When Rb2CdCr2O8·2H2O in P-1, #2 is calculated with r2SCAN, the electron effective mass is 5.40 m_e.
We ran r2SCAN on Cs3In3(PO4)4 in C2/c and found that its electron effective mass is 0.52 m_e.
When C10H26IKN2O6 in P-1 is calculated with r2SCAN+rVV10, the electron effective mass is 3.90 m_e.
When CuFeBr4 in I-4, #82 is calculated with r2SCAN+U+rVV10, the electron effective mass is 15.00 m_e.
We ran r2SCAN on AcCuZnP2 in P3m1 and found that its electron effective mass is 0.36 m_e.
We ran r2SCAN+rVV10 on C4H22Cl3NdO10 in P-1, #2 and found that its electron effective mass is 0.67 m_e.
When Na3CeNp2Te6 in C2/m is calculated with r2SCAN+rVV10, the electron effective mass is 2.70 m_e.
When Ba3BiO3Cl3 in Pnma, #62 is calculated with r2SCAN+rVV10, the electron effective mass is 6.50 m_e.